First-principles data

Crystal  Space group  Method  Result
Y3ScO6  Ia-3  DD-r2SCANH with spin-orbit coupling  minimum direct energy gap less the fundamental gap with the dielectric-dependent hybrid DD-r²SCANH 0.00 eV
ZrGeSb  P4/nmm  r2SCAN+D4  rigidity modulus 82 GPa; elastic modulus (E) 195 GPa
Bi5Se5S2  C2/m  r2SCAN+rVV10  density 7.44 g cm⁻³; E_hull (compound itself excluded from the hull) 62 meV/atom; cohesion energy 3.07 eV per atom; N(E_F) 0.30 per eV per atom
BaGeTeO₆  P312  r2SCAN+rVV10  density 5.51 g cm⁻³; E_hull (compound itself excluded from the hull) -51 meV/atom; cohesion energy 4.90 eV per atom